DFT results

crystal; symmetry; functional; remark; alloy formation enthalpy from the P4/nmm parent compounds CaCuAsF and PbCuAsF [meV atom⁻¹]
Ca₃PbCu₄As₄F₄; I4mm, tetragonal; MS-PBEl; doubtful: it includes the strain energy of another functional's geometry; -14.84